Simulation summary

népouite (Ni3Si2O5(OH)4) [P31m] (scheme: MBD-FI, parts: layers) was studied in HSE06 without dispersion (on r²SCAN+U+rVV10's structures), where its exfoliation energy E_exf at the HSE06 level with no vdW term equals 19.3 meV/Å^2. Zn16Hf7VO32 [C2/m] was studied in r²SCANh, where its atomic volume equals 12.5 Å^3/atom.